Calculated properties

a-InGaZnO4 obtained at a quenching rate of 270 K ps⁻¹, O atom (bonded to 2 In and 2 Zn at 1.97 to 2.16 Å), pristine, quenched model 4 by HSE06 on r2SCAN geometries (remark: such values missed their lab check; a learned potential made the glass) → C_Q(¹⁷O) -1.92 MHz